DFT results

Crystal  Space group  Theory  Result
Zr2SeS2  C2/m  DFT-r2SCAN  bare plasma frequency ωpl 3.59 eV; √⟨v_F²⟩ 4.72 ×10⁵ m/s; ρλ 19.2 ×10⁻¹⁶ Ω m²; minimum plasma frequency 2.93 eV; ħω_p (max) 4.01 eV; ρ0λ along the best axis 15.8 ×10⁻¹⁶ Ω m²
Mo2NCl8  P2/c  r2SCAN+U+rVV10  n-type DOS effective mass 9.8 m₀; 300 K effective density of conduction-band states NC 7.7e+20 cm^-3; E(next same-spin CB) − E(lowest CB) 0.00 eV; hole mass 20 m₀; hole DOS effective mass 8.2 m₀; effective density of states in the valence band at 300 K 5.9e+20 cm^-3
Fe5MoTi6  Cmmm  DFT-r2SCAN  bare plasma frequency ωpl 4.15 eV; √⟨v_F²⟩ 3.77 ×10⁵ m/s; ρλ 12.2 ×10⁻¹⁶ Ω m²; minimum plasma frequency 3.69 eV; ħω_p (max) 4.49 eV; ρ0λ along the best axis 10.3 ×10⁻¹⁶ Ω m²
Cu6Ag4F19  I23  DFT-r2SCAN  hydrostatic pressure coefficient of the energy gap -13.6 meV/GPa; computed bandgap volume deformation potential αV 0.76 eV; computed direct band gap deformation potential ∂Eg,dir/∂ln V 0.59 eV; volume scaling exponent of the magnetic moment -0.05; bulk modulus (K) 55.6 GPa